First-principles data

Compound, Space group, System, Method, Surface energy [J/m²]
TeSe, C2, "(100) surface, 11.1 Å film", PET-OMAD-S (machine-learned potential), 0.48
W4Mo, R-3m, "(0001) face, 4.5 Å thick film", DFT (PBEsol), 3.85